{"formula": "the reaction AlF3* → AlF2* + F* on Mo(111)", "xc": "r2SCAN+rVV10//rev-vdW-DF2", "remark": "this method puts whole depositions too far uphill", "reaction energy (each species adsorbed separately) [eV]": 0.73}